DFT results

When the (001) surface plane of orthorhombic Sr3In2P4 (No. 58) (8.6 Å slab) is calculated with r²SCAN+D4, the electron affinity is 3.02 eV.
When a two-dimensional crystal of Bi2Sb4S4Te5 is calculated with PBEsol, the electron affinity is 4.67 eV.
When the (101) surface plane of tetragonal K2OsO2Cl4 (No. 139) (16.3 Å slab) is calculated with HISS, the electron affinity is 3.73 eV.
When a two-dimensional crystal of P2WO8 is calculated with HSE06, the electron affinity is 8.05 eV.
When the (101) surface of InGaTe2 (I4/mcm) (5.2 Å film) is calculated with HSE06, the electron affinity is 4.07 eV.
We ran HISS on Ti substituting for Sb in a sheet of SbBO3 (1 in 6) (remark: doubtful) and found that its electron affinity is 1.58 eV.
We ran LDA on a two-dimensional crystal of cadmium diiodide and found that its electron affinity is 3.75 eV.
We ran r²SCAN+D3(BJ) on a two-dimensional crystal of triclinic GaSe2 (No. 2) (1 monolayer) and found that its electron affinity is 3.81 eV.
When the (110) surface plane of orthorhombic ordered HgSe0.5Te0.5 (No. 31) (4.0 Å slab) is calculated with r2SCAN, the electron affinity is 3.55 eV.
When a sheet of InSbS4 (P2/m) (1 layer) is calculated with r²SCAN-L, the electron affinity is 5.78 eV.
When the (110) surface plane of B1 strontium monosulfide (4.2 Å slab) is calculated with HSE06, the electron affinity is 1.69 eV.
When a two-dimensional crystal of monoclinic PdGeSe4 (No. 10) (1 monolayer) is calculated with LDA, the electron affinity is 5.25 eV.
We ran HISS on the (001) surface of K2VBr6 (C2/m) (11.8 Å film) (remark: doubtful: this k-mesh is coarse for a metal) and found that its electron affinity is 4.90 eV.
When the (110) surface plane of tetragonal ordered Sn0.8Ge0.2Se (No. 79) (13.1 Å slab) is calculated with HSE06, the electron affinity is 3.56 eV.
We ran LDA on the (010) surface of RbHgF2Br (P21/m) (4.8 Å film) and found that its electron affinity is 3.75 eV.
We ran PBEsol on the (11-20) surface of Zn4S3Te (R3m) (3.9 Å film) and found that its electron affinity is 3.13 eV.
We ran r2SCAN on the (110) surface plane of B3 lithium chloride (7.7 Å slab) and found that its electron affinity is 1.27 eV.
When the (100) surface plane of tetragonal barium aluminum sulfide (No. 97) (15.3 Å slab) is calculated with HSEsol+SOC, the electron affinity is 2.47 eV.
When a (100) film of BeZn2Te3 (about 8 Å thick ({110} on the underlying cubic axes), with O for the outermost Te) is calculated with LDA, the electron affinity is 5.34 eV.
We ran HSE06 on the (110) surface plane of orthorhombic ScCuSnS3 (No. 36) (7.2 Å slab) and found that its electron affinity is 3.43 eV.
When the (010) surface plane of orthorhombic HgZn2SSe2 (No. 44) (6.1 Å slab) is calculated with HSE06, the electron affinity is 3.86 eV.
We ran PBEsol on the (11-20) surface plane of wurtzite aluminium arsenide (6.0 Å slab) and found that its electron affinity is 4.54 eV. Experimentally, AlAs (F-43m) has an electron affinity of 3.5 eV (300 K).
When the (001) surface plane of orthorhombic lead disulfide (No. 58) (10.9 Å slab) is calculated with HSE06, the electron affinity is 3.63 eV.
When the (10-10) surface of Ca2CdO3 (P-3m1) (5.9 Å film) is calculated with LDA, the electron affinity is 3.19 eV.
When the (110) surface of CsInBr3 (Fm-3m) (12.1 Å film) is calculated with r²SCAN+rVV10, the electron affinity is 4.53 eV.
We ran LDA on the (010) surface plane of monoclinic MgCd2O3 (No. 9) (10.4 Å slab) and found that its electron affinity is 4.87 eV.
When the (11-20) surface of NaCuBrI (P3m1) (4.3 Å film) is calculated with AM05, the electron affinity is 1.80 eV.
When the (001) surface plane of monoclinic LiTlHgTe2 (No. 12) (9.1 Å slab) is calculated with rev-vdW-DF2, the electron affinity is 3.57 eV.
We ran PBEsol on the (010) surface plane of orthorhombic ordered Cd0.2Hg0.8S0.4Se0.6 (No. 44) (8.5 Å slab) and found that its electron affinity is 4.75 eV.
We ran rMS-RPBEl on the (101) surface plane of tetragonal cesium bisulfide (No. 87) (18.0 Å slab) and found that its electron affinity is 0.62 eV.
When the (11-20) surface of SrNiH6 (R-3m) (11.6 Å film) is calculated with r2SCAN, the electron affinity is 3.58 eV.
We ran r2SCAN on the (10-10) surface plane of hexagonal BaTlSb (No. 186) (4.2 Å slab) and found that its electron affinity is 3.00 eV.